Simulation summary

crystal & space group & case & theory & softest optical mode frequency at q = 0 (negative if unstable) [1/cm] \\
\hline
tetragonal urea (CH$_{4}$N$_{2}$O) & - & P = 6 GPa & LDA & -43.56 \\
C5H9NO3S & P1 & - & HSE06+D3(BJ) & 67.81 \\